DFT results

With r2SCAN, we obtain for monoclinic LiBe2AlGe4S8Cl8 (C2, no. 5) a heat of formation of -1.07 eV atom⁻¹.

Calculations on orthorhombic Sb2O3 (Pccn, no. 56) with Meep, on r²SCAN+rVV10 with the gap of HSE06 yield an extinction ratio of the wire-grid polariser at a wavelength of 193 nm of 38.5 dB and a WGP transmittance at 193 nm of 26 %.